Compound & Symmetry & Theory & 2p orbital population per N atom (occupied states) & Occupied N 2p band center relative to the valence band maximum [eV] & 1s orbital population per H atom (occupied states) & Occupied H 1s band center relative to the valence band maximum [eV] & 2p orbital population per B atom (occupied states) & Occupied B 2p band center relative to the valence band maximum [eV] \\
\hline
ABBF (NH4Be2(BO3)F2) & R3, No. 146 & r2SCAN+rVV10 & 4.2 & -5.96 & 0.4 & -6.07 & 1.1 & -3.99 \\